Simulation summary

LaIrAl, slab model of the (010) surface, roughly 8 angstroms thick, using the ordered phase's crystallographic axes, outermost aluminum atoms replaced by antimony by DFT-PBEsol => work function 3.43 eV
W2Pt4Ni3, (100) film, about 8 Å thick (on the ordered crystal's own axes), with Cu for the outermost Ni by HSE03 => work function 4.08 eV
BaAgSi in P213, (001) surface, 6.8 Å film by DFT-r2SCAN => work function 3.41 eV
HfTa₂Se₆ in C2/m, two-dimensional structure, 2 monolayers by DFT-r2SCAN => work function 4.98 eV